Simulation summary

Task: estimate the r2SCAN result for LiSc2TaC2 (lithium scandium tantalum carbide) (P63/mmc, no. 194).
Answer: density 5.22 g/cm³, cohesive energy 6.06 eV/atom and states at Fermi level 0.43 per eV per atom

Task: estimate the r²SCAN+rVV10 result for PbMgF6 (lead magnesium fluoride) (R-3, no. 148).
Answer: density 5.47 g/cm³, energy above competing phases -23 meV/atom and cohesive energy 4.07 eV/atom

Experiment gives CsMo3Se3 (P63/m) a density of 6.15 g/cm³ (X-ray density).
Q: What does PBE give for CsMo3Se3 (cesium molybdenum selenide) (P63/m, no. 176)?
A: The density is 5.76 g/cm³ and the cohesive energy is 4.68 eV/atom.

Experiment gives IrSbSe (P213) a density of 11.04 g/cm³ (pyrite type, 298 K, ordered, X-ray density).
Q: What does PBE give for ullmannite-type IrSbSe (P213, no. 198)?
A: The density is 10.61 g/cm³, the energy above competing phases is -96 meV/atom and the cohesive energy is 4.66 eV/atom.